DFT results

compound	case	theory	remark	ΔEB(Ga 1s, initial state) with respect to the pristine-film Ga average [eV]	ΔEB(Ga 1s, initial state) with respect to the same site in the defect-free cell [eV]
glassy InGaZnO4	Ga atom (bonded to 4 O; 3.45 Å from the defect) at an O vacancy (charge +2; the missing O was bonded to 3 In and 1 Ga; nearest metals Ga at 2.2 Å, In at 2.2 Å, In at 2.3 Å, In at 2.6 Å and Ga at 3.4 Å)	DFT (r2SCAN)	not checked against measurements; a learned potential made the glass; without the cell's charged background, about 0.2 eV higher per unit of positive charge; with the core hole its sign may differ	0.00	0.09
amorphous Ga-Zn oxide (Ga:Zn = 1:1)	Ga atom (with a share of the trapped electrons; neighbours O at 1.94, 2.01 and 2.02 Å; nearest metal Zn at 2.72 Å; 1.62 Å from the defect) at an O vacancy (charge 0; the missing O was bonded to 1 Ga and 3 Zn; nearest metals Ga at 1.6 Å, Zn at 1.8 Å, Zn at 2.5 Å, Zn at 2.7 Å and Ga at 3.6 Å)	DFT (r2SCAN)	not checked against measurements; a learned potential made the glass; with the core hole its sign may differ	-0.13	-0.23
glassy Ga2O3	Ga atom (bonded to 5 O; 2.39 Å from the defect) at an O vacancy (charge +2; the missing O was bonded to 3 Ga; nearest metals Ga at 2.1 Å, Ga at 2.4 Å, Ga at 3.0 Å, Ga at 3.2 Å and Ga at 3.5 Å)	DFT (r2SCAN)	not checked against measurements; a learned potential made the glass; the structure isn't a minimum in HSE06; includes a lasting rearrangement of the glass; without the cell's charged background, about 0.2 eV higher per unit of positive charge; with the core hole its sign may differ	0.08	0.10
amorphous phase of In-Ga-Zn-O with 1:3:2 cation stoichiometry	Ga atom (bonded to 4 O; 2.10 Å from the defect) at an O vacancy (charge +2; the missing O was bonded to 2 In, 1 Ga and 1 Zn; nearest metals Ga at 2.1 Å, In at 2.3 Å, Zn at 2.5 Å, In at 2.7 Å and Ga at 3.6 Å)	DFT (r2SCAN)	not checked against measurements; a learned potential made the glass; includes a lasting rearrangement of the glass; without the cell's charged background, about 0.2 eV higher per unit of positive charge; with the core hole its sign may differ	0.24	0.64
amorphous indium gallium oxide with an atomic In:Ga ratio of 1:1	Ga atom (neighbours O at 1.86, 1.88, 1.90, 1.98 and 1.98 Å; nearest metal Ga at 2.88 Å; 3.92 Å from the defect) at an O vacancy (charge +2; the missing O was bonded to 2 In and 1 Ga; nearest metals In at 2.1 Å, In at 2.7 Å, Ga at 3.0 Å, Ga at 3.1 Å and Ga at 3.2 Å)	DFT (r2SCAN)	not checked against measurements; a learned potential made the glass; includes a lasting rearrangement of the glass; without the cell's charged background, about 0.2 eV higher per unit of positive charge; with the core hole its sign may differ	-0.36	-0.23
amorphous phase of In-Ga-Zn-O with 1:2:1 cation stoichiometry	Ga atom (bonded to 6 O; to 5 O without the defect; 3.67 Å from the defect) at an O vacancy holding one H (charge -1; as H on metal; the missing O was bonded to 3 Ga; nearest metals Ga at 1.4 Å, Zn at 2.0 Å, Ga at 2.3 Å, Zn at 3.0 Å and Ga at 3.2 Å)	DFT (r2SCAN)	not checked against measurements; a learned potential made the glass; metals trap two of the electrons, and in HSE06 such forms are almost never as stable as charge +1; without the cell's charged background, about 0.2 eV higher per unit of positive charge; with the core hole its sign may differ	-0.14	-0.03